Calculated properties

| Crystal | Case | Theory | Remark | Result |
|---|---|---|---|---|
| short-circuited Pd(001)/PbZr0.5Ti0.5O3(001)/Pd(001) capacitor with a tetragonal P4mm film | 16 cation planes thick, ending in (Zr,Ti)O2 below and PbO above, ordered alloy, fcc Pd strained to fit the film, single domain, polarized away from the top interface, at the interface that the polarization points toward | r2SCAN+rVV10 | not checked against measurements; an interface reacted | height of the first electrode layer above the film's outermost cations 2.02 Å; buckling of the first electrode layer 0.00 Å; total Bader charge in the interface-side half of the electrode slab -1.84 e/nm²; ⟨q_Bader⟩ of the film's outermost O atoms -1.23 e; maximum height of the film's O atoms above its outermost cation plane -0.36 Å |
| short-circuited HfN(111)/Ga0.67Sc0.33N(0001)/HfN(111) capacitor with a wurtzite film and Hf-terminated electrodes | 8 cation planes thick, ordered alloy with zigzag chains of the rarer cation, rock-salt HfN strained to fit the film, single domain, at the interface that the polarization points away from | r2SCAN+rVV10 | not checked against measurements; an interface reacted | height of the first electrode layer above the film's outermost cations 2.77 Å; buckling of the first electrode layer 0.10 Å; total Bader charge in the interface-side half of the electrode slab 13.56 e/nm²; ⟨q_Bader⟩ of the film's outermost N atoms -1.75 e; maximum height of the film's N atoms above its outermost cation plane 1.82 Å |
| short-circuited Ta(111)/wurtzite Al0.86Sc0.14N(0001)/Ta(111) capacitor | 8 cation planes thick, ordered alloy with zigzag chains of the rarer cation, bcc Ta strained to fit the film, abrupt single-domain model, at the interface that the polarization points away from | r2SCAN+rVV10 | not checked against measurements; an electrode reconstructed | height of the first electrode layer above the film's outermost cations 2.47 Å; buckling of the first electrode layer 0.06 Å; total Bader charge in the interface-side half of the electrode slab 3.70 e/nm²; ⟨q_Bader⟩ of the film's outermost N atoms -2.15 e; maximum height of the film's N atoms above its outermost cation plane 0.82 Å |
| ferroelectric Pca2_1 Hf0.5Zr0.5O2(001) film sandwiched between Mo(110) electrodes under short-circuit conditions | 8 cation planes thick, ordered alloy, bcc Mo strained to fit the film, abrupt single-domain model, polarization counted from cubic fluorite, with Hf in place of all the outermost cations at its top interface, polarized away from the top interface, at the interface that the polarization points away from | r2SCAN+rVV10 | not checked against measurements | height of the first electrode layer above the film's outermost cations 2.78 Å; buckling of the first electrode layer 0.28 Å; total Bader charge in the interface-side half of the electrode slab 3.07 e/nm²; ⟨q_Bader⟩ of the film's outermost O atoms -1.24 e; maximum height of the film's O atoms above its outermost cation plane 1.48 Å |
| ferroelectric Pca2_1 Hf0.5Zr0.5O2(111) film sandwiched between Ru(0001) electrodes under short-circuit conditions | 6 cation planes thick, ordered alloy, hcp Ru strained to fit the film, abrupt single-domain model, polarization counted from cubic fluorite, with Mo in place of the metal of the electrode's first plane at its top interface, polarized away from the top interface, at the interface that the polarization points away from | r2SCAN+rVV10 | not checked against measurements | height of the first electrode layer above the film's outermost cations 2.84 Å; buckling of the first electrode layer 0.33 Å; total Bader charge in the interface-side half of the electrode slab 2.65 e/nm²; ⟨q_Bader⟩ of the film's outermost O atoms -1.30 e; maximum height of the film's O atoms above its outermost cation plane 1.29 Å |
| short-circuited Mo(110)/wurtzite Al0.67Sc0.33N(0001)/Mo(110) capacitor | 8 cation planes thick, ordered alloy with zigzag chains of the rarer cation, bcc Mo strained to fit the film, single domain, with Y in place of all the outermost cations at its top interface, polarized away from the top interface, at the interface that the polarization points away from | r2SCAN+rVV10 | not checked against measurements; the film reconstructed here | height of the first electrode layer above the film's outermost cations 2.88 Å; buckling of the first electrode layer 0.48 Å; total Bader charge in the interface-side half of the electrode slab 5.94 e/nm²; ⟨q_Bader⟩ of the film's outermost N atoms -1.60 e; maximum height of the film's N atoms above its outermost cation plane 1.46 Å |
| a shorted capacitor of tetragonal (P4mm) BaTiO3 (001) between Pt(001) electrodes | 17 cation planes thick, ending in BaO, fcc Pt strained to fit the film, abrupt single-domain model, with Pb in place of all the outermost cations at its top interface, polarized toward the top interface, at the interface that the polarization points toward | r2SCAN+rVV10 | not checked against measurements | height of the first electrode layer above the film's outermost cations 2.58 Å; buckling of the first electrode layer 0.18 Å; total Bader charge in the interface-side half of the electrode slab -0.93 e/nm²; ⟨q_Bader⟩ of the film's outermost O atoms -1.14 e; maximum height of the film's O atoms above its outermost cation plane 0.04 Å |
| polar orthorhombic Hf0.5Zr0.5O2(111) thin film (space group Pca2_1) with rhodium (111) top and bottom electrodes shorted together | 6 cation planes thick, ordered alloy, fcc Rh strained to fit the film, abrupt single-domain model, polarization counted from cubic fluorite, with 1/2 N added for each outermost cation at its top interface, polarized toward the top interface, at the interface that the polarization points toward | r2SCAN+rVV10 | not checked against measurements | height of the first electrode layer above the film's outermost cations 2.88 Å; buckling of the first electrode layer 0.24 Å; total Bader charge in the interface-side half of the electrode slab 2.55 e/nm²; ⟨q_Bader⟩ of the film's outermost N atoms -1.00 e; ⟨q_Bader⟩ of the film's outermost O atoms -1.26 e; maximum height of the film's N atoms above its outermost cation plane 1.75 Å |
| polar orthorhombic Hf0.5Zr0.5O2(111) thin film (space group Pca2_1) with platinum (111) top and bottom electrodes shorted together | 6 cation planes thick, ordered alloy, fcc Pt strained to fit the film, abrupt single-domain model, polarization counted from cubic fluorite, with 1/2 N added for each outermost cation at its top interface, polarized away from the top interface, at the interface that the polarization points away from | r2SCAN+rVV10 | not checked against measurements; an electrode reconstructed | height of the first electrode layer above the film's outermost cations 3.58 Å; buckling of the first electrode layer 0.54 Å; total Bader charge in the interface-side half of the electrode slab 1.62 e/nm²; ⟨q_Bader⟩ of the film's outermost N atoms -0.33 e; ⟨q_Bader⟩ of the film's outermost O atoms -1.22 e; maximum height of the film's N atoms above its outermost cation plane 1.91 Å |
| Ti(0001)/w-Zn0.67Mg0.33O(0001)/Ti(0001) junction in short circuit | 8 cation planes thick, ordered alloy with zigzag chains of the rarer cation, hcp Ti strained to fit the film, single domain, at the interface that the polarization points away from | r2SCAN+rVV10 | not checked against measurements; an electrode reconstructed; an interface reacted | height of the first electrode layer above the film's outermost cations 2.64 Å; buckling of the first electrode layer 1.73 Å; total Bader charge in the interface-side half of the electrode slab 16.22 e/nm²; ⟨q_Bader⟩ of the film's outermost O atoms -1.43 e; maximum height of the film's O atoms above its outermost cation plane 2.86 Å |
| short-circuited V(001)/PbZr0.5Ti0.5O3(001)/V(001) capacitor with a tetragonal P4mm film | 17 cation planes thick, ending in (Zr,Ti)O2, ordered alloy, bcc V strained to fit the film, abrupt single-domain model, at the interface that the polarization points away from | r2SCAN+rVV10 | not checked against measurements; the electrode is strained by up to 5.3% | height of the first electrode layer above the film's outermost cations 2.35 Å; buckling of the first electrode layer 0.01 Å; total Bader charge in the interface-side half of the electrode slab 4.19 e/nm²; ⟨q_Bader⟩ of the film's outermost O atoms -1.29 e; maximum height of the film's O atoms above its outermost cation plane 0.43 Å |
| short-circuited TiN(111)/Al0.67Sc0.33N(0001)/TiN(111) capacitor with a wurtzite film and Ti-terminated electrodes | 8 cation planes thick, ordered alloy with zigzag chains of the rarer cation, rock-salt TiN strained to fit the film, abrupt single-domain model, with Pt in place of the metal of the electrode's first plane at its top interface, polarized toward the top interface, at the interface that the polarization points away from | r2SCAN+rVV10 | not checked against measurements; the electrode is strained by up to 5.6%; an electrode reconstructed | height of the first electrode layer above the film's outermost cations 2.46 Å; buckling of the first electrode layer 0.09 Å; total Bader charge in the interface-side half of the electrode slab 7.16 e/nm²; ⟨q_Bader⟩ of the film's outermost N atoms -2.18 e; maximum height of the film's N atoms above its outermost cation plane 0.86 Å |
| a shorted capacitor of polar (Pca21) Hf0.5Zr0.5O2 (111) between Re(0001) electrodes | 6 cation planes thick, ordered alloy, hcp Re strained to fit the film, abrupt single-domain model, polarization counted from cubic fluorite, at the interface that the polarization points toward | r2SCAN+rVV10 | not checked against measurements | height of the first electrode layer above the film's outermost cations 2.89 Å; buckling of the first electrode layer 0.33 Å; total Bader charge in the interface-side half of the electrode slab -0.58 e/nm²; ⟨q_Bader⟩ of the film's outermost O atoms -1.29 e; maximum height of the film's O atoms above its outermost cation plane 0.76 Å |
| short-circuited MIM structure (insulator: wurtzite ZnO(0001), electrodes: RuAl(110)) | 8 cation planes thick, CsCl-type RuAl strained to fit the film, abrupt single-domain model, at the interface that the polarization points toward | r2SCAN+rVV10 | not checked against measurements; the electrode is strained by up to 6.2%; an electrode reconstructed | height of the first electrode layer above the film's outermost cations 2.40 Å; buckling of the first electrode layer 0.21 Å; total Bader charge in the interface-side half of the electrode slab -0.91 e/nm²; ⟨q_Bader⟩ of the film's outermost O atoms -1.24 e; maximum height of the film's O atoms above its outermost cation plane -0.69 Å |
| ferroelectric Pca2_1 Hf0.5Zr0.5O2(001) film sandwiched between Ag(110) electrodes under short-circuit conditions | 8 cation planes thick, ordered alloy, fcc Ag strained to fit the film, abrupt single-domain model, polarization relative to cubic fluorite, at the interface P points away from | r2SCAN+rVV10 | not checked against measurements; the electrode is strained by up to 6.8%; an electrode reconstructed; the film reconstructed here | height of the first electrode layer above the film's outermost cations 3.17 Å; buckling of the first electrode layer 0.57 Å; total Bader charge in the interface-side half of the electrode slab 1.83 e/nm²; ⟨q_Bader⟩ of the film's outermost O atoms -1.26 e; maximum height of the film's O atoms above its outermost cation plane 1.26 Å |
| short-circuited Cu(001)/PbTiO3(001)/Cu(001) capacitor with a tetragonal P4mm film | 16 cation planes thick, ending in TiO2 below and PbO above, fcc Cu strained to fit the film, abrupt single-domain model, polarized toward the top interface, at the interface that the polarization points away from | r2SCAN+rVV10 | not checked against measurements; the electrode is strained by up to 8.7% | height of the first electrode layer above the film's outermost cations 2.25 Å; buckling of the first electrode layer 0.00 Å; total Bader charge in the interface-side half of the electrode slab 2.88 e/nm²; ⟨q_Bader⟩ of the film's outermost O atoms -1.20 e; maximum height of the film's O atoms above its outermost cation plane 0.33 Å |